First-principles data

Task: estimate the MS-B86bl result for gray arsenic (under uniaxial strain of +4.5% in the [112̄0] direction) (remark: doubtful: the k-mesh, or the interpolation on it, may be too coarse).
Answer: N(E) within ~0.2 eV of EF 0.096 states/eV per atom